At the r2SCAN level, MgFe₂PdO₆ [No. 146] shows a compression modulus of 195 GPa.
According to r2SCAN+rVV10, Nd₂Sb [No. 139] has a compression modulus of 63 GPa.
According to r2SCAN+rVV10, GeSe₂ [No. 166] has a compression modulus of 38 GPa.
According to r2SCAN+rVV10, orthorhombic SiSe₂ has a compression modulus of 15 GPa.
At the r2SCAN+rVV10 level, Dy₄Hg₅Zn₂ [No. 10] shows a compression modulus of 75 GPa.
According to r2SCAN+rVV10, NaNbO₂ [No. 194] has a compression modulus of 167 GPa.
At the r2SCAN+U level, Mg₈Mn₃O₁₁ [No. 166] shows a compression modulus of 164 GPa.
According to r2SCAN+D4, MoO₂Br₂ [No. 9] has a compression modulus of 25 GPa.
According to r2SCAN, ZnGa10O16 [R3m] has a compression modulus of 192 GPa.
At the r2SCAN+rVV10 level, Ruddlesden-Popper Ba₄Zr₃S₁₀ [No. 139] shows a compression modulus of 70 GPa.
According to LDA, Ni₅Rh₄ [No. 139] has a compression modulus of 274 GPa.
At the r2SCAN level, NaLiS [No. 129] shows a compression modulus of 38 GPa.